Simulation summary

Within DFT (PBEsol), GeTeSe in P3m1 (remark: doubtful: the cell and its end members may not have kept one structure) is found to have a mixing enthalpy with respect to P-3m1 GeTe₂ and P-3m1 GeSe₂ of 39.50 meV per atom.

Within r2SCAN meta-GGA, MgAu₅Al in P4/mmm is found to have an electronic density of states near the Fermi level (within about 0.2 eV) of 0.271 states/eV per atom.

Ta₅Pt in Cmmm was studied in MACE-MPA-0 (machine-learned potential), where its bulk modulus B equals 234 GPa.

V₄GaGe in P4/mmm (+1% (001) biaxial strain) was studied in r2SCAN meta-GGA, where its cell volume per atom equals 13.8 A^3/atom.